Computed values

[hybrid DFT (HSE06)] Mn₂SnS₄ (space group Cmmm, orthorhombic), (010) surface plane, SnS₂ termination above Mn₂S₂, from the bulk band edges: ionization energy = 6.09 eV